Simulation summary

Task: estimate the GGA-PBEsol result for Fe1 Mn1 Ni6 (P4/mmm, no. 123) (+1% (100) biaxial strain).
Answer: net spin moment 1.20 μB/atom

Q: What does revPBE give for VPtTe4 (P2/m)?
A: The net spin moment is 0.27 μB/atom.

Task: estimate the RPBE result for Ba2 Co2 F2 O1 S2 (I4/mmm, no. 139).
Answer: net spin moment 0.64 μB/atom

Task: estimate the GGA-PBEsol result for Cu1 Mn1 Sb1 (I-4m2, no. 119) (+2% (001) biaxial strain, out-of-plane dimension fixed).
Answer: net spin moment 0.00 μB/atom

Task: estimate the r2SCAN+rVV10 result for a 2D slab of Hf1 Se2 Te2 V1.
Answer: net spin moment 0.25 μB/atom

Task: estimate the rVV10 result for Cr1 S2 (P-3m1, no. 164).
Answer: net spin moment 0.69 μB/atom

Q: What does GGA-PBEsol give for Co2PtNi (C2/m) (+3.6% biaxial strain in the (001) plane, other dimensions held)?
A: The net spin moment is 1.13 μB/atom.

Q: What does GGA-PBEsol give for Co1 Fe2 Pd1 (Cmmm, no. 65) (-1% (010) biaxial strain)?
A: The net spin moment is 1.84 μB/atom.

Q: What does GGA-PBE give for Cr5In3Ge (P-3c1)?
A: The net spin moment is 0.00 μB/atom.

Task: estimate the LAK result for ordered FeSe0.25Te0.75 (P4mm, no. 99).
Answer: net spin moment 1.30 μB/atom

Q: What does GGA-PBEsol give for TiHf2NbO8 (Pmmm)?
A: The net spin moment is 0.03 μB/atom.

Q: What does GGA-PBEsol give for Fe4ZnB4Si (Cmmm) (spins alternating (001) planes)?
A: The net spin moment is 0.00 μB/atom.

Q: What does PBE+U give for EuNi8Ge3 (C2/c)?
A: The net spin moment is 0.58 μB/atom.

Q: What does GGA-PBE give for Ga1 Mn3 (P21/m, no. 11) (remark: doubtful: the run may have ended in a false, metastable or unconverged electronic or spin state)?
A: The net spin moment is 0.00 μB/atom.
As measured, Ga1 Mn3 (D022, I4/mmm) has a saturation moment per atom of 0.26 μB.

Q: What does DFT-LDA give for KFeSe2 (C2/c) (+0.75% biaxial strain in the (001) plane)?
A: The net spin moment is 0.00 μB/atom.

Task: estimate the optB88-vdW result for Cr1 Ge3 Y1 (P63/mmc, no. 194) (collinear AFM, moments changing sign from one (0001) plane to the next).
Answer: net spin moment 0.00 μB/atom